When t-ZrO2 (space group P42/nmc) co-doped with 12.5% Y and 6.25% Ce on cation sites plus 3.12% compensating V_O per O site (stress-free, one quasi-random Zr26Y4Ce2O62 cell) is calculated with r²SCAN (remark: the same calculation in r2SCAN+rVV10 missed its lab check; the polar phase is strongly distorted; the tetragonal cell has distorted in this method), the energy relative to the polar Pca21 phase is -32.0 meV per formula unit.